Within r2SCAN+rVV10, the reaction O-H* + Ru(EtCp)(NC4H4) → O-Ru(EtCp)* + pyrrole (Ru(EtCp)(NC4H4) = (ethylcyclopentadienyl)(pyrrolyl)ruthenium) on amorphous SiO2 with 4.1 OH per nm² (1.45 nm² cell) (remark: one patch of a glass that a learned potential made; the slab has a lower form) is found to have a lower limit on the imaginary-mode wavenumber at the TS of 79 cm⁻¹ and a ΔE_ZPE of the transition state with respect to the isolated reactants of 0.01 eV.

Within harmonic transition-state theory on optB88-vdW//rev-vdW-DF2, the reaction cyclo[C(CH2CH3)CH2CH2CHCHCH]* → cyclo[C(CH2CH3)CH2CHCHCHCH]* + H* on Ru(0001) (remark: the same calculation in rev-vdW-DF2 missed its lab check on barriers) is found to have a log10 of the forward rate constant in s⁻¹ at 200 °C of 12.9, a log10 of the forward rate constant in s⁻¹ at 300 °C of 12.8, a log10 of the forward rate constant in s⁻¹ at 400 °C of 12.8, a log10 of the backward rate constant in site⁻¹ s⁻¹ at 300 °C and unit coverages of 5.7 and a log10 of the probability of reaction per surface impingement from the gas at 300 °C of 0.0.

Within r2SCAN, a Fe–P defect pair (Fe_Ga–P_N) in α-gallium nitride (charge +1, C3v symmetry, local vibrational mode: the 2nd highest of 2, 2-fold degenerate, in a phonon gap) (remark: its lab check passed, but had no case like this) is found to have a harmonic vibrational wavenumber of 422 cm⁻¹.

rock-salt MgO with 2 Be for Mg in 16 formula units (one quasi-random cell, (111) film clamped to the lattice of NbN, space group P1, pseudocubic axes a ≤ b ≤ c) was studied in PBEsol on r2SCAN+rVV10 geometries (remark: not checked against measurements), where its mean Born effective charge Z*aa of O equals -1.97 e, its site-averaged b-axis Born effective charge of oxygen equals -1.98 e and its mean Z*cc(O) equals -1.98 e.

Within r2SCAN, an O atom (bonded to 1 In and 2 Ga; 3.85 Å from the defect) at interstitial H (charge -1; as H on metal; nearest metals Zn at 1.6 Å, In at 2.1 Å, Zn at 2.8 Å, In at 3.0 Å and Ga at 3.3 Å) in InGaZnO4 in the amorphous state (remark: such values missed their lab check; a learned potential made the glass; usually not the lowest form at this charge) is found to have a ¹⁷O quadrupolar coupling constant C_Q of 4.98 MHz and a quadrupolar asymmetry of 0.68.

Within HSE06 on r2SCAN+rVV10 geometries, layered hexagonal (held flat) ZnO with Mg on 75% of the cation sites (stress-free, one quasi-random Mg36Zn12O48 cell) (remark: not checked against measurements) is found to have an energy relative to the wurtzite phase of -27.6 meV per formula unit.

SiHN(C(CH3)(NCH3))(CH3) adsorbed on Cu(111) was studied in rev-vdW-DF2, where its q_ads (Bader) equals 0.08 e, its ΔWF on adsorption, 0.9 nm² per adsorbate equals -1.44 eV and its highest adsorbate normal-mode frequency (harmonic approximation) equals 3073 cm⁻¹.

Within r2SCAN+rVV10, the reaction Si-Si + NH3 → Si-NH2 + H-Si of one molecule with one Si-Si bond in amorphous SiOₓ with x = 1.5 (modelled as Si44O66) (at one 2.34 Å bond picked as typical, with the attacked Si bonded to 2 O and 2 Si, and the leaving Si to 4 Si at angles of 96°, 97° and 104° to the bond) (remark: the glass is a bond-switching model) is found to have a change in zero-point energy on reaction (from the free molecule and the empty glass) of 0.03 eV.

Interstitial Ta in monoclinic HfO2 (P21/c) (charge 0, spin 1/2, about C1 symmetry, nucleus: Hf with 7 O at 2.07 to 2.30 Å and 1 Ta at 2.60 Å, 2.6 Å from the atom with the most spin) was studied in r2SCAN on HSE06 geometries (remark: hardly checked against measurements for such a metal; the orbital term is left out, and may be large; the isotropic part lacks core polarization), where its ¹⁷⁷Hf Fermi contact hyperfine interaction equals -6.22 MHz and its axial hyperfine constant b of hafnium-177 with A∥ = a + 2b equals 3.28 MHz.

antipolar orthorhombic (Pbca) HfO2 with La on 3.12% of the cation sites, Al on 3.12% of the cation sites and compensating vacancies on 1.56% of the O sites (stress-free, one quasi-random Hf30LaAlO63 cell) was studied in r2SCAN (remark: not checked against measurements), where its minimum pseudocubic lattice parameter equals 5.007 angstrom, its length of the middle pseudocubic axis equals 5.071 angstrom and its largest of the three pseudocubic cell lengths equals 5.226 angstrom.

dissociative electron attachment to gas-phase AlH(SiH3) yielding Al(SiH3)⁻ + H was studied in PBE0-D3(BJ)//ωB97X-D3(BJ) (remark: not checked against measurements), where its 0 K thermochemical threshold energy equals 1.38 eV.

Y,Ge-codoped m-Hf0.5Zr0.5O2 (P21/c), 6.25% Y and 3.12% Ge per cation site, compensating V_O on 1.56% of O sites (no applied stress, one SQS realization with cell contents Zr15Hf14Y2GeO63) was studied in r2SCAN (remark: not checked against measurements), where its mean optical dielectric constant equals 4.59.

gaseous BO2⁺ (triplet, cation of: boron dioxide) was studied in ωB97M-V//ωB97X-D3(BJ) (remark: the singlet is spin-contaminated, so the true gap is probably about twice this), where its S–T gap E_singlet − E_triplet (without ZPVE) equals 0.20 eV.

Within CCSD(T)//ωB97X-D3(BJ), the gas-phase dissociation SnF2I → SnFI + F (remark: not checked against measurements) is found to have a bond strength (BDE, 0 K) of 2.97 eV.

A C–Si defect pair (C_Al–Si_Al) in α-alumina (R-3c, no. 167) (charge +2, C3 symmetry, local vibrational mode: the highest of 2, 2-fold degenerate) was studied in r2SCAN (remark: its lab check passed, but had no case like this), where its harmonic vibrational wavenumber equals 1406 cm⁻¹, its harmonic wavenumber for a supercell of 80 lattice sites with single-k-point sampling equals 1395 cm⁻¹ and its ω_harm (¹²C → ¹³C at the defect's C) equals 1364 cm⁻¹.

Within LAK ΔSCF on r2SCAN geometries, an O atom (neighbours Zn at 1.95 Å (which has 5 O), In at 2.02 Å (5 O), In at 2.34 Å (6 O); 1.89 Å from the defect) at an O vacancy (charge +2; the missing O was bonded to 3 In and 1 Ga; nearest metals In at 2.1 Å, In at 2.5 Å, In at 2.5 Å, Ga at 2.8 Å and Ga at 3.7 Å) in amorphous mixed oxide of indium, gallium and zinc in the atomic proportions 3:2:1 (remark: not checked against measurements; a learned potential made the glass; without the cell's charged background, about 0.2 eV higher per unit of positive charge) is found to have an O 1s binding energy relative to the average for oxygen in the defect-free film of -0.65 eV.